crystal & symmetry & case & functional & remark & result \\
\hline
HfPtPd2 & P4/mmm & neutral Hf-on-Pt antisite, 32-atom cell & optPBE-vdW & doubtful: the average over energy may be far from the value at the Fermi level itself, and can even change the other way & D(E) averaged from about 0.4 eV below to about 0.4 eV above E$_{F}$ 0.354 states/eV per atom \\
AgCu6 & Immm & (100) surface, 3.9 Å film & DFT (PBEsol) & - & surface energy σ 1.75 J m-2 \\
HfTiV$_{2}$O$_{8}$ (hafnium titanium vanadium oxide) & - & (100)-oriented slab, ~10 Å thick, indexed on the ordered crystal's axes, outermost O replaced by S & DFT (PBEsol) & - & mean nearest-neighbour (NN) spacing 1.956 Å; thickness between the outermost atoms 10.48 Å; nearest-neighbor distance between a substituted site and the rest of the film 2.363 Å \\
GaAl$_{3}$As$_{2}$Sb$_{2}$ & P-4m2 & silicon substituting for gallium (Si$_{\mathrm{Ga}}$), on 1 of 4 sublattice sites & HSE06 hybrid DFT & - & calculated widest DOS gap near the Fermi level E$_{F}$ 1.268 eV; calculated energy gap between occupied and unoccupied states 0.000 eV \\